{"compound": "Ce4Pd8CuPtGa6", "space_group": "I-42m, no. 121", "method": "DFT-r2SCAN", "remark": "doubtful: it includes the strain energy of another functional's geometry", "energy of mixing from Ce2Pd4CuGa3 and Ce2Pd4PtGa3 in the P-4m2 structure [meV/atom]": -19.20}